{"formula": "antiparallel bilayer of BN midway between Ab Ba and Ab Cb stacking", "case": "stacking written from the bottom layer up, anion sites capitalized", "xc": "r2SCAN+rVV10", "remark": "not checked against measurements", "energy relative to Ab Ba stacking [meV per unit cell]": 5.41, "d_int (distance between the layers' facing atomic planes) [Å]": 3.349}